Simulation summary

- perovskite polymorph of SrSnO3, (111) film at +2% biaxial strain, space group P21/c, pseudocubic axes a ≤ b ≤ c, single domain at 0 K and fixed strain: DFT (LDA) (remark: not checked against measurements) large-signal out-of-plane permittivity over ±1 MV/cm 15.5, P(1 MV/cm) − P(0) along the film normal 1.28 μC/cm2, out-of-plane W_st at 1 MV/cm 0.64 J/cm³
- rutile TiO2 with 1 Nd_Ti and 1 H_i per 8-f.u. cell, lowest arrangement found, stress-free, space group P1, the ideal rutile cell's axes a ≤ b, single domain at 0 K and fixed strain: DFT (LDA) (remark: the same calculation in r2SCAN+rVV10 missed its lab check; the rutile cell is partly reconstructed; the cell is polar, so this may be a frozen ferroelectric's response; undoped rutile TiO2 comes out much too soft) c-axis relative permittivity between −1 and +1 MV/cm 59.6, induced polarization at 1 MV/cm in the stiffer direction along the c axis 5.12 μC/cm2, stored energy per unit volume at 1 MV/cm applied along c in the stiffer sense 2.54 J/cm³, field-induced polarisation along c at 1 MV/cm, softer sense 5.25 μC/cm2, capacitive energy density at a c-axis field of 1 MV/cm (dielectrically softer polarity) 2.62 J/cm³